Computed values

HfSiO4 (I41/amd, #141), vacancy–B complex (Va_O–B_Si), charge +2, spin 1/2, about Cs symmetry, nucleus: Hf with 7 O at 2.08 to 2.25 Å, 2.25 Å from the atom with the most spin by HSE06 => net spin on the atom (in its Voronoi cell) -0.011 electrons, net p spin on the atom (in its PAW sphere) -0.001 electrons, net d spin on the atom (in its PAW sphere) -0.009 electrons
θ-Al2O3 (C2/m, #12), N at an interstitial site (N_i), in the lowest-lying minimum on its diffusion path by r2SCAN (remark: not checked against measurements) => relaxation volume (charge -1, Fermi level at the valence band top) 8.8 Å³, relaxation volume (charge -1, Fermi level at the conduction band bottom) 1.6 Å³
one additional Ar atom incorporated in an amorphous MoN matrix, in one cell, at the highest saddle of the easiest endless path, with nearby atoms Mo 2.30, N 2.39, N 2.42, Mo 2.50, N 2.51 Å away by r2SCAN (remark: a learned potential made the glass) => Bader charge of Ar -0.08 e, rough partial volume of Ar 23.3 Å³, largest displacement of a host atom (one of Mo) 1.83 Å
Ru (P63/mmc, #194), Co impurity on the (0001) surface, stepped (01-19), unreconstructed, step type: A (close-packed, square microfacet), step sequence: alternating A/B, avg. terrace width: 10.5 Å, Co line density: 1 per 8.1 Å of step, Co adatom site: terrace hcp hollow by RPBE on rescaled PBEsol geometries => magnetic moment of Co 1.7 μB
interstitial H defect in the near-interface region of model 2 of the SiO2/Si(001) stack, E_F at the VBM of Si, vs. H2 molecules, 1.4 Å into the Si from interface 1, bonded to 2 Si (charge +1) and 1 Si (charge -1) by r2SCAN (remark: one site in one model; not checked against measurements) => formation energy (charge +1) 0.34 eV
Ge_Cu substitutional defect at the Σ5(210)[001] STGB in fcc Cu, GB coverage of one Ge atom per 0.14 nm², uniaxial strain along the GB normal at 0 K with no lateral strain, 30-site bicrystal supercell, shortest dimension 3.6 Å, 12 Å between GBs, zero strain at the solute-free bicrystal length, positive in tension by PBEsol (remark: not fully relaxed) => normal stress (at 21% strain) 9.8 GPa, normal stress (at 24% strain) 9.6 GPa
TiCl4* on Al-terminated Al3Ti(110) precovered by CH3* at 7.1 nm⁻², A = 1.4 nm² by r²SCAN+rVV10//rev-vdW-DF2 (remark: the layer has a lower arrangement that the search missed; the layer is metastable; a rough estimate, and no saddle) => energy to press the molecule through the layer, relative to the gas 0.44 eV
A-type La2O3, Zr–Al complex (Zr_La–Al_La), charge 0, spin 1/2, about Cs symmetry, nucleus: La with 7 O at 2.37 to 2.78 Å, 6.43 Å from the atom with the most spin, mean of 2 alike by r²SCAN on HSE06 geometries (remark: hardly checked against measurements for such a metal; this charge is never the stable one; the isotropic part lacks core polarization) => isotropic ¹³⁹La hyperfine coupling a 8.74 MHz, axial ¹³⁹La hyperfine coupling b (A∥ = a + 2b) -0.18 MHz
reaction SiF3* → SiF2* + F* on Si-terminated ZrSi2(021) (axes c < a < b) by rev-vdW-DF2 (remark: the barrier may be too low, as DFT didn't follow the whole path) => Si-F distance in the transition state (breaking bond) 2.34 Å, magnitude of the transition state's imaginary frequency (rigid slab) 90 cm-1, net Bader charge on the adsorbate in the transition state -0.94 e, zero-point correction to the forward barrier -0.04 eV
bare m-ZrO2(-111) surface, C atom (bonded to 3 H and C; one of 2 alike) of intact adsorbed acetylacetone (enol), adsorption density 0.75 nm⁻² by HSE06 ΔSCF on r²SCAN+rVV10 geometries (remark: not checked against measurements; at best metastable, as a reacted form is lower) => core-level C 1s binding-energy shift (relative to C bonded to 3 H and C in gaseous Hacac, a mean over 2 such atoms) -1.24 eV
individual Au atom on the (100) surface of Nb by transition-state theory on PBEsol with r²SCAN+rVV10's prefactor (remark: the same calculation in r2SCAN+rVV10 missed its lab check on barriers) => rate per path of hopping in the easiest direction (25 °C) 11 s⁻¹, rate per path of hopping in the easiest direction (100 °C) 1800 s⁻¹, rate per path of hopping in the easiest direction (250 °C) 650000 s⁻¹, rate per path of hopping in the easiest direction (400 °C) 1.7e+07 s⁻¹
LaF3(0001), ligand transfer F* + TaCl5 → Cl* + TaFCl4, which hands Cl to a top La atom (originally bonded to 9 F), 1.33 nm² cell by transition-state theory on rev-vdW-DF2//r²SCAN+rVV10 (remark: r2SCAN+rVV10 missed its lab check on barriers; a higher saddle may lie on the way; a lower path may exist; other bonds change too; the products lie above the transition state; the saddle may be that of another motion) => log10 of the rate constant of crossing the barrier in s⁻¹ (from the adsorbed state, 150 °C) 5.5, log10 of the rate constant of crossing the barrier in s⁻¹ (from the adsorbed state, 250 °C) 6.9, log10 of the rate constant of crossing the barrier in s⁻¹ (from the adsorbed state, 350 °C) 7.8
the gas-phase dissociation LaCl3(thf)⁺ → LaCl2(thf) + Cl⁺, thf: tetrahydrofuran by ωB97M-V//ωB97X-D3(BJ) (remark: not checked against measurements) => dissociation energy at 0 K 9.21 eV
In-Ga-O in the amorphous phase (In:Ga at. ratio 1:1), O atom (bonded to 1 In and 2 Ga; 3.28 Å from the defect) at interstitial H (charge -1; as a hydroxyl; nearest metals Ga at 2.3 Å, Ga at 2.6 Å, In at 2.6 Å, In at 2.9 Å and Ga at 3.1 Å) by HSE06 on r²SCAN geometries (remark: such values missed their lab check; a learned potential made the glass; metals trap two of the electrons, and in HSE06 such forms are almost never as stable as charge +1; includes a lasting rearrangement of the glass) => quadrupole coupling C_Q of ¹⁷O 6.74 MHz
bare m-HfO2(-111) surface, surface O atom (bonded to 2 Hf, and to C of the adsorbate; level with the adsorbate-free surface's top heavy atom) beside intact adsorbed CF3COOH, adsorption density 0.76 nm⁻² by r²SCAN on r²SCAN+rVV10 geometries (remark: at best metastable, as a reacted form is lower; a bond of the surface opens) => Bader charge of O (ground state) -1.27 e, Bader charge of O (with the core hole, counting its charge) -0.75 e
Si–O bond cleavage in Si(OH)2F-OSiH3 (a cluster model of SiO2) by OH⁻ in aqueous solution, microsolvated by 4 extra waters, 1 mol/L etchant, associative route by r²SCAN-D4/SMD//B3LYP-D4 (remark: this method missed its lab check) => Gibbs energy barrier at 25 °C (largest rise from the reactants or any minimum reached first) 58.5 kJ/mol, log10 of the Eyring rate per bond in s⁻¹ (25 °C, 1 mol/L of etchant) 2.5
In-Zn-O in the amorphous phase (In:Zn at. ratio 1:3), O atom (bonded to 4 Zn at 1.99 to 2.17 Å), pristine structure from quench run 5 by r²SCAN with semicore states (remark: such values missed their lab check; a learned potential made the glass) => quadrupole coupling C_Q of ¹⁷O -2.75 MHz
rutile SnO2, Co substitutional on Sn (Co_Sn), spin magnetic moments of 3 and 4 μB in charge states 0 and -1, respectively, metastable in charge state 0 by DD-r²SCAN => transition level above valence band (0/-1) 1.00 eV, transition level below conduction band (0/-1) 2.99 eV
a 4-atom Bi cluster on monolayer MoTe2, unreacted with the surface by PBEsol (remark: the same calculation in r2SCAN+rVV10 missed its lab check) => energy of the heaped or upright form less the flat-lying form -1.64 eV
V_Ga near the Al2SiO5/(0001)-oriented GaN interface, GaN (0001) Ga-face against Al2SiO5, interface 1, 3.5 Å into GaN, site bonded to 4 N by HSE06 (remark: one site in one model) => net spin moment (charge state -1) 2 μB, shortest distance across the vacancy, N-N (charge state -1) 3.47 Å, largest Hirshfeld spin of one atom, on N (charge state -1) 0.74 μB
Al(CH3)2Cl2* + NiCl* → Al(CH3)Cl2* + Ni(CH3)Cl* step on the (10-11) surface of Ni2Al3 with Al termination by rev-vdW-DF2 (remark: the saddle is only one stage's, and another may be higher; DFT didn't follow the whole path) => Al-C distance in the transition state (breaking bond) 1.96 Å, C-Ni distance in the transition state (forming bond) 3.30 Å, magnitude of the transition state's imaginary frequency (rigid slab) 31 cm-1, net Bader charge on the adsorbate in the transition state -3.07 e, zero-point correction to the forward barrier -0.01 eV
polar orthorhombic (Pca21) ZrO2 with Sc on 6.25% of the cation sites and V on 6.25% of the cation sites, 0 GPa, one Zr28Sc2V2O64 quasirandom supercell, spatially uniform +P to −P switching, cross-plane oxygen motion through Pbcm by r²SCAN+rVV10 => mean travel of the anions relative to the cations 0.816 Å, effective charge of an anion over its travel -2.05 e
In-Ga-O in the amorphous phase (In:Ga at. ratio 1:5), O atom (bonded to 1 In and 3 Ga; to 1 In and 2 Ga without the defect; 2.57 Å from the defect) at interstitial H (charge -1; as H on metal; nearest metals Ga at 1.5 Å, Ga at 2.3 Å, Ga at 2.9 Å, Ga at 3.3 Å and In at 3.4 Å) by LAK on r²SCAN geometries (remark: such values missed their lab check; a learned potential made the glass; usually not the lowest form at this charge) => quadrupole coupling C_Q of ¹⁷O 4.27 MHz
gaseous BHMeCl, name: chloro(methyl)borane by G0W0@ωB97X-D3(BJ)//ωB97X-D3(BJ) => binding energy of occupied level 1 (counted from the highest, with levels of like energy grouped) 11.3 eV, binding energy of occupied level 2 (counted from the highest, with levels of like energy grouped) 12.5 eV, binding energy of occupied level 3 (counted from the highest, with levels of like energy grouped) 13.2 eV, binding energy of occupied level 4 (counted from the highest, with levels of like energy grouped) 13.6 eV, binding energy of occupied level 5 (counted from the highest, with levels of like energy grouped) 14.7 eV, binding energy of occupied level 6 (counted from the highest, with levels of like energy grouped) 15.4 eV